Calculated properties

compound, symmetry, case, method, remark, Voronoi spin population of the atom [electrons]
monoclinic HfO2, No. 14, "S_{O}–Sn_{Hf}, charge -1, spin 1/2, on the O site with 3 Hf at a mean 2.08 Å, about C1 symmetry, nucleus: Sn with 4 O at 2.04 to 2.27 Å and 1 S at 2.38 Å, part of the defect and with the most spin", r²SCAN on HSE06 geometries, this charge is never the stable one, 0.338